Ga6As5Sb [Pm], neutral Cu interstitial, 48-atom cell, from the pure elements; SOGGA (remark: doubtful: it includes the strain energy of another functional's geometry); E_f: 1.38 eV
Pb1 S1 Se1 Sn1 [No. 10], neutral Se-on-Sn antisite defect (Se_Sn) (next to 4 S and 2 Se), 32-atom cell, from the pure elements; PET-MAD-S 1.6 (machine-learned potential); E_f: 2.20 eV
Mo2 Nb1 V1 [No. 225], neutral Mo-on-Nb antisite defect (Mo_Nb), 32-atom cell, from the pure elements; MS1 (remark: doubtful: it includes the strain energy of another functional's geometry); E_f: -0.06 eV
Nb1 Ru3 Ta5 W3 [No. 6], neutral W vacancy (V_W) (site 3 of 3), 24-atom cell, from the pure elements; r2SCAN+D3(BJ); E_f: 2.78 eV